Within r²SCAN on r²SCAN+rVV10 geometries, intact adsorbed H2O2 on bare W(110) (coverage 0.88 per nm²) (remark: at best metastable, as a reacted form is lower) is found to have a work function with the adsorbate present of 4.86 eV.